{"formula": "Ge2IrNi", "sg": "Pmc21", "xc": "TASK", "N(E) within ~0.2 eV of EF [states/eV per atom]": 0.270}
{"formula": "TiWMoAl", "sg": "F-43m", "xc": "optB86b-vdW", "N(E) within ~0.4 eV of EF [states/eV per atom]": 0.912}
{"formula": "Al2CuTi6", "sg": "P-62m", "xc": "BEEF-vdW", "ΔEf [eV/atom]": -0.2}
{"formula": "ordered Hf0.5Ti0.5C", "case": "slab model of the (100) surface, about 10 Å thick ({110} on the underlying cubic axes)", "xc": "HSE06", "N(E) within ~0.2 eV of EF [states/eV per atom]": 0.232}
{"formula": "AgBaCrTe3", "sg": "P21/m", "case": "Rb incorporated on the Ba sublattice (Rb_Ba), 1 in 4", "xc": "PBEsol", "remark": "doubtful: the moment doesn't fit the electron count, so bands are partly filled on this k-mesh", "total magnetization of the cell [Bohr magnetons]": 11.59, "maximum site-projected spin moment [Bohr magnetons]": 3.077}
{"formula": "CuPt4(101) slab", "sg": "I4/m", "case": "9.8 Å film", "xc": "r2SCAN", "computed energy gap [eV]": 0.0}
{"formula": "As2Co4Hf(100) slab", "sg": "P42/mnm", "case": "7.0 Å film", "xc": "HISS", "N(E) within ~0.2 eV of EF [states/eV per atom]": 0.209, "electron spin polarization in an energy window around EF [%]": 1.76, "maximum site-projected spin moment [Bohr magnetons]": 2.087}
{"formula": "AlAu2Mn", "sg": "P4/mmm", "case": "Ni incorporated on the Mn sublattice (Ni_Mn), 1 in 8", "xc": "PBEsol", "remark": "not the ground state; doubtful: it relaxed to a cell whose proportions differ from the given one's by over 8%", "N(E) within ~0.4 eV of EF [states/eV per atom]": 0.551, "electron spin polarization in an energy window around EF [%]": -33.45, "total magnetization of the cell [Bohr magnetons]": 25.19, "maximum site-projected spin moment [Bohr magnetons]": 3.720}
{"formula": "F6InVZn", "sg": "P312", "xc": "PBEsol", "cell volume per atom [A^3/atom]": 16}
{"formula": "IrNiCuAl", "sg": "F-43m", "xc": "HSE06", "N(E) within ~0.2 eV of EF [states/eV per atom]": 0.313, "average Fermi velocity [10⁵ m/s]": 6.470}
{"formula": "AlSr6Zn5(100) slab", "sg": "Cmmm", "case": "8.1 Å film", "xc": "PBEsol", "surface energy [J/m²]": 0.6}
{"formula": "Ba2Pd4AuSn3", "sg": "P-4m2", "case": "Si substituting for Sn (5-fold site), 8.33% Si", "xc": "r2SCAN", "N(E) within ~0.4 eV of EF [states/eV per atom]": 0.496}
{"formula": "AuCo4Na3O8", "sg": "Imm2", "xc": "PBEsol", "conduction-band effective mass [m_0]": 0.91}
{"formula": "HCuTlSO5", "sg": "P21/m", "case": "neutral O vacancy (site 1 of 4), 36-atom cell", "xc": "r2SCAN", "total magnetization of the cell [Bohr magnetons]": 2.001, "maximum site-projected spin moment [Bohr magnetons]": 0.707}
{"formula": "B3Ru2", "sg": "P63/mmc", "case": "Br incorporated on the B sublattice (Br_B) (6-fold site), 1 in 24", "xc": "r²SCAN+SOC", "ΔE_sub [eV]": 7.3}
{"formula": "B2Ba3Rh7", "sg": "C2/m", "case": "neutral Ba monovacancy (V_Ba) (20-fold site), 36-atom cell", "xc": "PBEsol", "N(E) within ~0.4 eV of EF [states/eV per atom]": 0.969}